Simulation summary

When substitutional In on the Ga site (InGa) (site 1 of 2) in Cu11Ga3 (Pm, #6) (1/6 substitution) is calculated with rVV10, the DOS near E_F (about ±0.4 eV) is 0.300 states/eV per atom.

When CeCuAl (P-62m, #189) is calculated with HSE06 (remark: doubtful: it includes the strain energy of another functional's geometry), the formation enthalpy is -0.59 eV per atom.

We ran r2SCAN+D3(BJ)-ATM on the (010) surface of SrRh2B2 (Fddd) (7.0 Å film) and found that its surface energy γ is 1.78 J m-2.

We ran TM on the (11-20) AlGeP surface (P3m1, #156) (film thickness 7.8 Å) and found that its CBM depth below vacuum is 4.54 eV.

We ran PBEsol on the (10-10) Zr6PdTe2 surface (P-62m, #189) (film thickness 6.7 Å) and found that its surface energy γ is 1.44 J m-2.

We ran r2SCAN on substitutional Al on the Ga site (AlGa) in Ti2GaN (P63/mmc, #194) (1/8 substitution) and found that its a is 2.992 Å, its c is 13.33 Å, its average distance from the dopant site to its 12 nearest neighbors is 2.891 Å and its atomic volume change ΔΩ/Ω_0 is 0.174 %.

We ran HSE06 on the (11-20) HfTiAsP surface (P-3m1, #164) (film thickness 7.2 Å) (remark: doubtful: it includes the strain energy of another functional's geometry) and found that its surface energy γ is 1.76 J m-2.

When the (110) Al2AsSb surface (Amm2, #38) (film thickness 7.7 Å) is calculated with PBEsol, the average distance from each atom to its closest neighbor is 2.532 Å, the separation of the film's two opposite outermost atomic planes is 7.624 Å and the shortest nearest-neighbor distance is 2.359 Å.

We ran r2SCAN+rVV10 on substitutional F on the O site (FO) (next to 3 Ge) in GeSiO4 (Pmmm, #47) (1/32 substitution) (remark: doubtful: it includes the strain energy of another functional's geometry) and found that its substitution energy E_sub is 2.91 eV.

We ran HSE03 on substitutional Au on the Rh site (AuRh) in Rh4GaAl3 (P4/mmm, #123) (1/16 substitution) and found that its DOS near E_F (about ±0.4 eV) is 0.347 states/eV per atom.

When substitutional Se on the F site (SeF) (next to 8 F and 4 La) in tysonite LaF3 (P-3c1, #165) (1/18 substitution) is calculated with r2SCAN, the net magnetic moment of the simulation cell (spin only) is 1 μB and the largest local magnetic moment (spin contribution) is 0.612 μB.

When the (100) surface of HfVGe (P4/nmm) (14.6 Å film) is calculated with rev-vdW-DF2 (remark: doubtful: it includes the strain energy of another functional's geometry), the surface energy γ is 2.60 J m-2.

When a neutral P-on-Ti antisite in TiIrP (Pnma) (24-atom cell, from the pure elements) is calculated with BLYP (remark: doubtful: it includes the strain energy of another functional's geometry), the formation enthalpy is 4.09 eV.

When Sr4Li4CuAg3O8 (Pm, #6) is calculated with r2SCAN, the formation enthalpy is -1.79 eV per atom.

When a slab model of the (010) surface of PbO2 (around 15 Å in thickness) is calculated with r2SCAN, the ionization potential is 7.59 eV.

When the (10-10) CaScSe2 surface (R-3m, #166) (film thickness 6.8 Å) is calculated with r2SCAN+SOC, the WF is 3.66 eV.

When a 2D sheet of CrGaSe3 (Cmc21, #36) (1L) is calculated with HSE06 (remark: doubtful: the run may have ended in a false, metastable or unconverged electronic or spin state), the ionization potential is 6.12 eV.

We ran PBEsol on a neutral Mn vacancy in Cu2MnSiS4 (Pmn21) (32-atom cell) and found that its net magnetic moment of the simulation cell (spin only) is 13 μB and its largest local magnetic moment (spin contribution) is 3.954 μB.

We ran HSE12s on the (11-20) surface of CdHg4Se2Te3 (R3m) (9.0 Å film) (remark: doubtful: the cells may differ in a second way, such as a distortion that only some of them made, so their differences needn't come from the stated change) and found that its CBM depth below vacuum is 4.23 eV.

We ran LDA on substitutional P on the S site (PS) in Mg4STe3 (Pmm2, #25) (1/4 substitution) and found that its net magnetic moment of the simulation cell (spin only) is 1 μB and its largest local magnetic moment (spin contribution) is 0.653 μB.

When the (11-20) InAlAsSb surface (P3m1, #156) (film thickness 8.6 Å) is calculated with r2SCAN, the surface energy γ is 0.45 J m-2.

We ran PBEsol on a neutral C-on-S antisite in Nb4SnC2S (P-6m2) (32-atom cell, from the pure elements) and found that its formation enthalpy is 2.08 eV.

When TaMo3W4B4 (Amm2, #38) is calculated with HSE12s+SOC (remark: doubtful: it includes the strain energy of another functional's geometry), the E_mix (ref. TaWB and MoWB, both P4/mbm) is -1.280 meV per atom.

We ran HSE06 on the (001) surface plane of YLF (LiYF4) (film thickness 10.7 Å) and found that its surface energy γ is 0.68 J m-2.